r²SCAN+rVV10 predicts that K4La3PuS8 (space group R-3m) has an E(VB) − E(VB−1) in the spin channel of the valence-band maximum of 0.10 eV and an E_VBM − E_VBM(opposite spin) of 1.52 eV.

DFT (r2SCAN) gives TcIr (space group P-6m2) an unscreened intraband plasma energy of 7.97 eV, a minimum Drude plasma frequency over polarization directions of 7.81 eV, a fraction of incident sunlight absorbed by an opaque specimen of 32 %, a daylight transmittance of a 10 nm film of 6 %, a spectral width of the indefinite-permittivity range of 0.00 eV and a ⟨ε_2^inter⟩ (800–2500 nm) of 29.

DFT (r2SCAN) predicts that La3Ir2Ga9 (space group Immm) has an ε″ (interband, 3 eV) of 15 and an ε″ (interband, 5 eV) of 11.

DFT (r2SCAN) gives Mg4AuSn3 (space group P4/mmm) a 450 nm reflectance of 79 %, a 550 nm reflectance of 78 %, a 633 nm reflectance of 82 % and a 650 nm reflectance of 84 %.